Computed values

r2SCAN+rVV10 run on p(2×1)-O/W(110) (0.5 ML, threefold hollow), Si atom (in C3H9Si; bonded to 3 C, and to O of the surface) of the adsorbed product of the step SiMe3(NMe2) → SiMe3* + NMe2*, adsorbed at an areal density of 0.88/nm² (remark: the product may have lower forms) finished: silicon–carbon bond length = 1.86 Å, d(Si–O_surf) = 1.72 Å, height above the topmost non-hydrogen atom of the adsorbate-free surface = 2.0 Å
r2SCAN+rVV10 run on pristine Mo(110), Si atom (bonded to C and 3 Cl) of intact adsorbed SiMeCl3, adsorbed at an areal density of 0.89/nm² (remark: at best metastable, as a reacted form is lower) finished: silicon–carbon bond length = 1.83 Å, d_min(Si–Cl) = 2.03 Å, maximum bond distance r_max(Si–Cl) = 2.08 Å, height above the topmost non-hydrogen atom of the adsorbate-free surface = 3.7 Å